Compound & Space group & Theory & Result \\
\hline
Na3Mg2NpO6 & C2/m & r2SCAN & modulus of the Np atomic spin moment with SO coupling 1.69 μB; total spin magnetic moment with spin-orbit coupling 1.88 μB per formula unit \\
orthorhombic Ce3Pd5Si & Imma, orthorhombic & r2SCAN & computed E_g 0.0 eV \\
tetragonal Rb2US4 & I4/mmm, tetragonal & r2SCAN+rVV10 shifted to the HSE06 gap & static index of refraction (electronic only) 2.57; optical dielectric constant 6.60; refractive index n (λ = 589 nm) 1.93; Δn (long-wavelength limit) 0.238; birefringence at a wavelength of 589 nm 1.438; direct absorption onset at α = 1 μm⁻¹ 1.50 eV \\
monoclinic TaAt4 & C2/m, monoclinic & r2SCAN+rVV10 & per-atom electron population of the occupied Ta(5d) states 3.8; occupied Ta 5d band centre relative to the VBM -2.68 eV; per-atom electron population of the occupied At(6p) states 5.1; occupied At 6p band centre relative to the VBM -2.66 eV \\